First-principles data

r2SCAN meta-GGA run on NiAgCu4Al2 in R3m, (11-20) slab, 6.2 Å thin film finished: γ_surf = 1.46 J m⁻²
PET-OMAD-S (machine-learned potential) run on CuIn2Sb2 in P2_1/c, (001) slab, 5.6 Å thin film finished: γ_surf = 0.44 J m⁻²
mBEEF run on V5Au in Cmmm, (100) slab, 8.7 Å thin film (remark: doubtful: it includes the strain energy of another functional's geometry) finished: γ_surf = 2.47 J m⁻²
HSE06 hybrid DFT run on SrIn2I4 in C2/m, (100) slab, 6.1 Å thin film finished: γ_surf = 0.03 J m⁻²
BEEF-vdW run on MgCd4Se5 in I-4, (100) slab, 9.6 Å thin film (remark: doubtful: it includes the strain energy of another functional's geometry) finished: γ_surf = 0.61 J m⁻²
HSE06 hybrid DFT run on MgCdS2 in Pna2_1, (010) slab, 4.1 Å thin film finished: γ_surf = 0.41 J m⁻²
r2SCAN+D3(BJ)-ATM+SOC run on CsGaP in Immm, (100) slab, 5.8 Å thin film (remark: doubtful: it includes the strain energy of another functional's geometry) finished: γ_surf = 0.77 J m⁻²
HSE06 hybrid DFT run on MgZnO2 in P4/nmm, (100) slab, 7.5 Å thin film finished: γ_surf = 1.99 J m⁻²
DFT (PBEsol) run on Sc5Zn4Al in P4/mmm, (101) slab, 13.0 Å thin film finished: γ_surf = 1.68 J m⁻²
PET-OMat-S (machine-learned potential) run on CuAl2AsSe2 in I-4m2, (100) surface, 9.9 Å film finished: γ_surf = 0.53 J m⁻²
r2SCAN+SOC run on BaPdSi3 in I4mm, (100) slab, 6.6 Å thin film finished: γ_surf = 0.82 J m⁻²
PET-OMat-S (machine-learned potential) run on TiPdNiSn in F-43m, (110) slab, 8.8 Å thin film finished: γ_surf = 1.18 J m⁻²
AM05 run on 2H-silver aluminate, (10-10) slab, 10.0 Å thin film (remark: doubtful: it includes the strain energy of another functional's geometry) finished: γ_surf = 1.09 J m⁻²
r2SCAN meta-GGA run on Rh3BSn in P4/mbm, (101) surface, 10.2 Å film finished: γ_surf = 2.06 J m⁻²
r2SCAN+SOC run on Ba3Mg2Zn in P4/mmm, (101) surface, 11.7 Å film (remark: doubtful: it includes the strain energy of another functional's geometry) finished: γ_surf = 0.50 J m⁻²
HSE06 hybrid DFT run on CoPt8 in I4/mmm, (100) slab, 4.1 Å thin film (remark: doubtful: it includes the strain energy of another functional's geometry) finished: γ_surf = 2.09 J m⁻²
r2SCAN meta-GGA run on Ag8Sb in I4/mmm, (100) slab, 17.4 Å thin film finished: γ_surf = 0.95 J m⁻²
r2SCAN meta-GGA run on Pb3CdSeTe3 in Amm2, (010) slab, 22.0 Å thin film (remark: doubtful: the cell's symmetry or starting geometry may have kept it from a lower structure) finished: γ_surf = 0.40 J m⁻²
r2SCAN+D3(BJ)-ATM+SOC run on SrB2C2 in P4/mbm, (100) slab, 13.5 Å thin film (remark: doubtful: it includes the strain energy of another functional's geometry) finished: γ_surf = 2.02 J m⁻²
PET-OMat-S (machine-learned potential) run on CoPt2Ni in R-3m, (11-20) surface, 5.3 Å film finished: γ_surf = 2.18 J m⁻²
PBEsol+D3(BJ) run on Bi3InSe6 in Cmc2_1, (100) slab, 11.5 Å thin film (remark: doubtful: it includes the strain energy of another functional's geometry) finished: γ_surf = 0.81 J m⁻²
rigid-ion Morse (force field) run on dicalcium silicate in C2/c, (010) slab, 11.0 Å thin film finished: γ_surf = 0.85 J m⁻²
DFT (PBEsol) run on FrPbCO3F in P-6m2, (11-20) surface, 8.1 Å film (remark: doubtful: the cell isn't fully relaxed) finished: γ_surf = 0.24 J m⁻²
SevenNet-l3i5 (machine-learned potential) run on HCdOF in Pmn2_1, (100) slab, 12.1 Å thin film finished: γ_surf = 0.61 J m⁻²